Calculated properties

Task: estimate the DFT-PBEsol result for a neutral Ir-site vacancy in IrLaSi3 (space group I4mm) (supercell size: 25 atoms, reference: pure elements).
Answer: E_form 3.68 eV

Task: estimate the DFT (r2SCAN) result for a neutral N vacancy (site 2 of 2) in Hf4CN3 (space group Cmmm) (32-atom cell, from the pure elements) (remark: doubtful: it includes the strain energy of another functional's geometry).
Answer: E_form 3.76 eV

Task: estimate the rev-vdW-DF2 result for a neutral Te-site vacancy (next to 3 Sb) in ScGe2SbTe5 (space group P3m1) (supercell size: 36 atoms, reference: pure elements) (remark: doubtful).
Answer: E_form 1.70 eV

Task: estimate the MACE-MPA-0 (machine-learned potential) result for a neutral Ru-on-Pt antisite in Ru2Pt (space group R32) (24-atom cell, Pt-rich).
Answer: E_form -0.44 eV

Q: What does DFT (LDA) give for a neutral S-on-Sn antisite (next to 3 Se) in Sn2Ge2SSe3 (space group R3m) (32-atom cell, from the pure elements) (remark: doubtful: it includes the strain energy of another functional's geometry)?
A: The E_form is 1.97 eV.

Task: estimate the DFT-PBE result for a neutral Se-on-Bi antisite (next to 1 Se and 5 Te) in a sheet of ordered BiSbSe0.5Te2.5 (supercell size: 20 atoms, reference: pure elements) (remark: doubtful: it includes the strain energy of another functional's geometry).
Answer: E_form 1.17 eV

Task: estimate the SCC-DFTB+LJ (tight binding) result for a neutral C vacancy (site 1 of 2) in 2H graphite (C) (supercell size: 48 atoms, reference: pure elements) (remark: doubtful: it includes the strain energy of another functional's geometry).
Answer: E_form 8.37 eV

Task: estimate the rev-vdW-DF2 result for a neutral S-on-Se antisite in WNbS2Se2 (space group P-6m2) (supercell size: 24 atoms, reference: pure elements).
Answer: E_form -0.65 eV

Task: estimate the optB88-vdW result for a neutral native Ti interstitial in TiTaSe4 (space group P-6m2) (supercell size: 24 atoms, reference: pure elements) (remark: doubtful: it includes the strain energy of another functional's geometry).
Answer: E_form -1.93 eV

Task: estimate the PET-OMat-S+D3(BJ) (machine-learned potential) result for a neutral As vacancy in wurtzite GaAs (space group P63mc) (36-atom cell, As-rich).
Answer: E_form 3.03 eV

Task: estimate the MACE-MPA-0 (machine-learned potential) result for a neutral W-site vacancy (site 2 of 2) in W3Hf3C5 (space group Cm) (supercell size: 33 atoms, reference: pure elements).
Answer: E_form 3.29 eV

Q: What does rSCAN give for a neutral Ba-site vacancy in cubic SnBaO3 (supercell size: 40 atoms, reference: pure elements) (remark: doubtful: it includes the strain energy of another functional's geometry)?
A: The E_form is 9.81 eV.

Q: What does DFT (LDA) give for a neutral Te-on-Mn antisite (next to 6 Te) in Mn3SeTe2 (space group P-3m1) (supercell size: 24 atoms, reference: pure elements) (remark: doubtful: it includes the strain energy of another functional's geometry)?
A: The E_form is 0.08 eV.

Q: What does DFT (LDA) give for a neutral Mo-on-W antisite in ordered W0.5Mo0.5N (space group P6_3/mmc) (supercell size: 32 atoms, reference: pure elements) (remark: doubtful: it includes the strain energy of another functional's geometry)?
A: The E_form is -0.54 eV.

Q: What does WC give for a neutral Hg-on-Zn antisite in CdHgZnS3 (space group P3m1) (under +2% of biaxial strain in the (0001) plane (on the ordered crystal's own axes), 24-atom cell, from the pure elements) (remark: doubtful: it includes the strain energy of another functional's geometry)?
A: The E_form is 0.71 eV.

Task: estimate the DFT (LDA) result for a neutral Hf vacancy (site 2 of 3) in Hf3WAl2C2 (space group P3m1) (32-atom cell, from the pure elements) (remark: doubtful: it includes the strain energy of another functional's geometry).
Answer: E_form 6.18 eV

Q: What does PET-OMAD-S (machine-learned potential) give for a neutral native Au interstitial in AuPt (space group R-3m) (32-atom host supercell, Au-rich regime)?
A: The E_form is 5.73 eV.

Q: What does PET-OMat-S (machine-learned potential) give for a neutral native Ga interstitial in ordered In0.25Ga0.75Sb (space group Amm2) (supercell size: 32 atoms, reference: pure elements)?
A: The E_form is 1.07 eV.

Q: What does PET-OMat-S (machine-learned potential) give for a neutral S-site vacancy (site 2 of 3) in ordered NbS1.5Se0.5 (space group P-6m2) (supercell size: 36 atoms, reference: pure elements) (remark: doubtful: it includes the strain energy of another functional's geometry)?
A: The E_form is 2.65 eV.

Q: What does SevenNet-l3i5 (machine-learned potential) give for a neutral Sn-site vacancy (site 1 of 4) in Sn4Si4C5Ge3 (space group Pm) (supercell size: 32 atoms, reference: pure elements)?
A: The E_form is 2.71 eV.

Q: What does PET-OMat-S (machine-learned potential) give for a neutral Ge vacancy in a sheet of GeBi2Te4 (28-atom cell, from the pure elements)?
A: The E_form is 1.14 eV.

Task: estimate the PBEsol+D3 result for a neutral Pb-on-Bi antisite (site 1 of 2) in kochkarite (Bi4PbTe7) (supercell size: 36 atoms, reference: pure elements) (remark: doubtful: it includes the strain energy of another functional's geometry).
Answer: E_form 0.22 eV

Task: estimate the DFT-PBEsol result for a neutral Al-on-Ga antisite in Al2GaAs3 (space group I-4m2) (supercell size: 30 atoms, reference: pure elements).
Answer: E_form -0.25 eV

Q: What does DFT-PBEsol give for a neutral I-site vacancy (next to 2 Cd and 1 Mg) in a sheet of ordered Mg0.5Cd0.5I2 (supercell size: 36 atoms, reference: pure elements)?
A: The E_form is 2.74 eV.

Q: What does DFT-PBEsol give for a neutral Zr-on-Sr antisite in ZrSrAs2 (space group R-3m) (supercell size: 28 atoms, reference: pure elements)?
A: The E_form is 0.77 eV.

Q: What does DFT-PBE give for a neutral Mn vacancy in NaMnO2 (space group P-1) (24-atom cell, from the pure elements) (remark: doubtful: it includes the strain energy of another functional's geometry)?
A: The E_form is 3.74 eV.

Q: What does DFT-PBEsol give for a neutral S-site vacancy (next to 1 Ta and 2 W) in a sheet of MoWTaS6 (supercell size: 27 atoms, reference: pure elements)?
A: The E_form is 3.25 eV.

Task: estimate the DFT (LDA) result for a neutral Te-site vacancy (next to 3 Ga) in ordered In0.25Ga0.75Te0.5Se0.5 (space group P3m1) (supercell size: 32 atoms, reference: pure elements) (remark: doubtful: it includes the strain energy of another functional's geometry).
Answer: E_form 2.68 eV

Q: What does revTPSS give for a neutral Si-on-Ge antisite (4-fold site) in SnGe4SiN8 (space group C2/m) (28-atom cell, from the pure elements) (remark: doubtful: it includes the strain energy of another functional's geometry)?
A: The E_form is -1.71 eV.

Q: What does DFT (LDA) give for a neutral N-site vacancy (next to 4 In and 2 Y) in In3YN4 (space group Pm-3m) (supercell size: 32 atoms, reference: pure elements) (remark: doubtful: it includes the strain energy of another functional's geometry)?
A: The E_form is 1.48 eV.

Q: What does PET-OMat-S (machine-learned potential) give for a neutral Ni-site vacancy in NiCoHfSi2 (space group C2/m) (supercell size: 30 atoms, reference: pure elements)?
A: The E_form is 1.23 eV.

Task: estimate the SevenNet-0 (machine-learned potential) result for a neutral Sn interstitial in TaSn3Se8 (space group P2/m) (24-atom cell, from the pure elements) (remark: doubtful: it includes the strain energy of another functional's geometry).
Answer: E_form 0.83 eV